Calculated properties

GGA-PBE predicts that Li2TaNbO6 in Pmm2, no. 25 has an average electron effective mass of 0.57 m0.